{"formula": "diamond-cubic Ge", "case": "B(Ge), net charge -1 e", "xc": "PBEsol", "remark": "from a small supercell, whose images affect the defect strongly; the host's gap nearly or wholly closes in this functional", "B–Ge stretching force constant for the 4 nearest Ge neighbors [eV/Å²]": 5.6}